crystal & space group & system & theory & remark & result \\
\hline
alpha-Al2O3 & R-3c & Hf on Al's site, charge 0, spin 1/2, about C3 symmetry, nucleus: Al with 6 O at 1.84 to 1.97 Å, 3.62 Å from the atom with the most spin, mean of 3 alike & r2SCAN on HSE06 geometries & the isotropic part lacks core polarization & isotropic ²⁷Al HFCC 3.83 MHz; ²⁷Al anisotropic hyperfine constant b (A∥ = a + 2b) 0.30 MHz \\
gaseous Ru(O2CH)2 & - & name: bis(formato)ruthenium & ωB97M-V without VV10//ωB97X-D3(BJ) & - & total dipole moment 0.00 D \\
α-cristobalite SiO2(101) slab bearing 4.9 single silanols (≡Si-OH) per square nanometer of surface & - & band of the O-H stretch of weakly hydrogen-bonded OH bonded to Si (one mode per cell) at the reacting site after the step O-HfCl3* + H2S → O-HfCl2(SH)* + HCl (earlier: HfCl4 binds at O-H and loses Cl as HCl), 1.6 nm² cell & PBEsol & not checked against measurements; the product may have lower forms & I_IR per cell (E ⊥ surface) 260 km/mol \\
bare (0001) face of cobalt & - & reaction [C2H5O]* + MoO2Cl2 → Cl* + [C2H5O]MoO2Cl at a full inhibitor layer of ethanol (bound by EtOH → C2H5O* + ½ H2; 5.4 per nm²), 1.47 nm² cell & rev-vdW-DF2//r2SCAN+rVV10 & not checked against measurements; the separated products may be too high & ΔE, separated reactants → separated products -0.23 eV \\
MoO(OH)I2/Mo(111) adsorption system & - & - & RPBE//rev-vdW-DF2 & the same calculation in rev-vdW-DF2 missed its lab check & formation energy (reference phases: Mo(s), HI(g), H2O(g), H2(g)) -5.90 eV \\
Si0.5Ge0.5(100)-(2×1), with one H on each dimer atom & - & intact adsorbed HfBr4, coverage 0.82 per nm² & r2SCAN on r2SCAN+rVV10 geometries & one random arrangement of the alloy & change in vacuum level on adsorption (after minus before) 0.46 eV \\
gaseous Et2S & - & name: diethyl sulfide & PBE0-D3(BJ)//ωB97X-D3(BJ) & - & vertical ionization potential 8.30 eV; adiabatic IP 8.15 eV \\
Cl_S + V_S (same atomic plane) in a free-standing 2H-WS2 ML & - & - & rev-vdW-DF2 & not checked against measurements & zero-charge formation energy from gaseous Cl2 and α-S 3.98 eV \\
amorphous InGaZnO4 of low density (5.53 g/cm³) & - & 10 O atoms (those within 4 Å of the defect) at an O vacancy (charge +2; the missing O was bonded to 1 Ga and 2 Zn; nearest metals Zn at 2.2 Å, Ga at 2.3 Å, Zn at 2.5 Å, Zn at 3.1 Å and Ga at 3.7 Å) & r2SCAN & not checked against measurements; a learned potential made the glass; without the cell's charged background, about 0.2 eV higher per unit of positive charge & mean initial-state O 1s core-level shift (CLS) in binding energy vs. the same atoms without the defect 0.32 eV \\
HfO2 & Pca21 & Y on Hf's site, net spin 2 μB at charge +1 and 1 μB at charge 0 & HISS & the same atoms are lower as another defect; such values missed their lab check & E(q = +1, R_eq of q = 0) − E(q = +1, R_eq of q = +1) 1.27 eV; Huang–Rhys factor S for relaxation in charge state +1 from the geometry of charge state 0 39; effective mode energy in charge state +1, one-dimensional +1/0 configuration coordinate 28 meV; E(q = 0, R_eq of q = +1) − E(q = 0, R_eq of q = 0) 1.44 eV; Huang–Rhys factor S for relaxation in charge state 0 from the geometry of charge state +1 42; effective mode energy in charge state 0, one-dimensional +1/0 configuration coordinate 30 meV \\
polar orthorhombic (Pca21) HfO2 with Mg on 3.12% of the cation sites and compensating vacancies on 1.56% of the O sites & - & (111) film at -1% biaxial strain, one quasi-random Hf31MgO63 cell, uniform polarization reversal with the polar and spacer layers swapping roles & r2SCAN & the same calculation in r2SCAN+rVV10 missed its lab check; another path to the same state is lower; real films switch at far lower fields & E_c,int from the path's maximum slope, forward direction 12.9 MV/cm; intrinsic E_c from the steepest slope of the path (backward) 9.2 MV/cm \\
amorphous phase of In-Ga-Zn-O with 3:1:1 cation stoichiometry & - & O atom (neighbours Ga at 1.88 Å (which has 4 O), In at 2.10 Å (4 O), In at 2.12 Å (5 O); 2.56 Å from the defect) at an O vacancy (charge +2; the missing O was bonded to 3 In; nearest metals In at 2.6 Å, In at 2.6 Å, In at 2.7 Å, In at 3.1 Å and In at 3.5 Å) & r2SCAN ΔSCF & not checked against measurements; a learned potential made the glass; without the cell's charged background, about 0.2 eV higher per unit of positive charge & O 1s XPS binding energy shift vs. the mean over O atoms in the defect-free film 0.80 eV \\
wurtzite-structure Ga0.75Sc0.25N with 12.5% of its cation sites occupied by B & - & stress-free, one quasi-random Ga30Sc12B6N48 cell & r2SCAN+rVV10 & not checked against measurements & a 3.233 angstrom; cell parameter c 5.014 angstrom \\
Si dangling bond (backed by two Si and one O) near the interface of SiO2 on Si(001) (model 3) & - & 0.7 Å into the Si from interface 2, total charge +1, reaction: Si-H → bare Si + H in a nearby bond & HSE06 & one path at one site in one model; this method missed its lab check & reverse barrier 0.73 eV \\
bcc Mo(110) / W-terminated W5Si3-type W5Si3(110) junction & - & listed from the bottom up, matched at 18:4 surface cells, strained by up to 2.3%, each crystal's close-packed rows turned from the last one's by 7° & r2SCAN & an idealized interface & d_⊥ between lower Mo and upper W5Si3 2.42 angstrom; minimum Mo–Si distance across the lower Mo/upper W5Si3 interface 2.60 angstrom; minimum Mo–W distance across the lower Mo/upper W5Si3 interface 2.41 angstrom \\
a 3-atom Ni cluster on monolayer MoSe2 & - & lowest form found, unreacted with the surface & rev-vdW-DF2 & the same calculation in r2SCAN+rVV10 missed its lab check; rests on an intact structure that is metastable against reacting with the surface; the program warned about an electronic state & cohesive energy per atom of the adsorbed cluster, including its bonding to the surface, vs. free atoms (positive = bound) 3.05 eV \\
calcium monosilicide (CaSi) & Cmcm, #63 & - & r2SCAN + defect scattering theory & not checked against measurements & ρ_0 per at.% excess Ca (dilute limit, Si vacancies) 114 μΩ-cm \\
N-terminated ε-TaN(10-11) covered with atomic hydrogen & - & 1.12 nm² cell & optB88-vdW//rev-vdW-DF2 & not checked against measurements & average formation energy per adsorbate at a coverage of 0.9 nm⁻², relative to gas-phase H2 -0.95 eV; average formation energy per adsorbate at a coverage of 3.6 nm⁻², relative to gas-phase H2 -0.95 eV; average formation energy per adsorbate at a coverage of 7.1 nm⁻², relative to gas-phase H2 -0.85 eV; average formation energy per adsorbate at a coverage of 14.3 nm⁻², relative to gas-phase H2 -0.62 eV; average formation energy per adsorbate at a coverage of 17.9 nm⁻², relative to gas-phase H2 -0.57 eV; average formation energy per adsorbate at a coverage of 21.4 nm⁻², relative to gas-phase H2 -0.40 eV \\
aqueous oxidation of the Si-Si bond of SiH(SiH3)2-SiH3 (a cluster model of silicon) by H2O2 with H3O⁺ & - & 3 further explicit waters, etchant at 1 mol/L, its parts already together, one-step oxidation & PBE0-D3(BJ)/SMD//B3LYP-D4 & this method missed its lab check & reactant-complex free energy at 25 °C, referenced to the free reactants 18.9 kJ mol⁻¹; Gibbs energy of the transition state relative to the separated reactants (2 Si-O bonds form, Si-Si breaks, O-O breaks and 2 H transfers, 25 °C) 125.0 kJ/mol; ΔG_PC relative to isolated reactants (T = 25 °C) -447.1 kJ mol⁻¹ \\
bare (0001) face of ruthenium & - & HfCl4 adsorbed on a full inhibitor layer of trimethoxy(propyl)silane (bound by Si(nPr)(OMe)3 → SiC6H15O3* + ½ H2; 1.9 per nm²), less one molecule per cell,, 1.57 nm² cell & transition-state theory on optB88-vdW//r2SCAN+rVV10 & not checked against measurements; with estimated vibrations & Arrhenius E_a for molecular desorption at 250 °C 2.77 eV; log10 k_des (k_des in s⁻¹) for desorption of the intact molecule at 150 °C -15.5; log10 k_des (k_des in s⁻¹) for desorption of the intact molecule at 250 °C -9.1; log10 k_des (k_des in s⁻¹) for desorption of the intact molecule at 350 °C -4.8 \\
RuAl & Pm-3m & interstitial Ru & r2SCAN & this method missed its lab check on diffusion in compounds; uses lower magnetic states in which it wasn't relaxed & diffusion barrier 0.13 eV; diffusion activation energy Q, E_f + E_m, stoichiometric composition at 300 °C 5.34 eV \\
diamond cubic silicon & - & Au(Si)-H(i) complex, net spin 1 μB at charge -1 and 0 μB at charge -2 & HISS & such barriers missed their lab check, and real ones can be far lower & classical barrier to electron trapping by the defect in charge state -1, from configuration-coordinate curves 0.00 eV; Marcus barrier height for electron trapping at the defect with charge -1 0.00 eV; Marcus activation energy for hole capture by the defect in charge state -2 1.71 eV \\
gaseous SnFI2 & - & name: fluorodiiodotin & binary-encounter-Bethe (BEB) theory on Hartree-Fock orbitals with an ωB97M-V threshold & not checked against measurements & total electron-impact ionization cross section at 70 eV 14.0 Å²; total electron-impact ionization cross section at 100 eV 13.0 Å²; total electron-impact ionization cross section at 200 eV 9.71 Å²; total electron-impact ionization cross section at 500 eV 5.48 Å²; total electron-impact ionization cross section at 1000 eV 3.27 Å² \\
otherwise clean Si0.75Ge0.25(001)-(2×1) coherently strained to Si (−1.0% strain) & - & reaction Cl* + H* → HCl(g) (recombinative desorption) at the two atoms of one dimer (Si-Cl and Ge-H), 2.36 nm² cell & r2SCAN+rVV10 & not checked against measurements; one random arrangement of the alloy & reaction energy with products at infinite separation 2.44 eV; energy of reaction to the adsorbed products (desorption not included) 2.10 eV; desorption energy of the gaseous product 0.34 eV \\